Simulation summary

We ran r2SCAN meta-GGA on the calcium cobalt copper nitride Ca$_2$CoCuN (P4/mmm, no. 123) and found that its reflectance (450 nm) is 45 %, its reflectance (550 nm) is 44 %, its reflectance (633 nm) is 48 % and its reflectance (650 nm) is 48 %. We ran r2SCAN meta-GGA on the yttrium gallium aluminum germanide Y$_2$GaAlGe (Pmmn, no. 59) and found that its reflectance (450 nm) is 41 %, its reflectance (550 nm) is 49 %, its reflectance (633 nm) is 52 % and its reflectance (650 nm) is 52 %.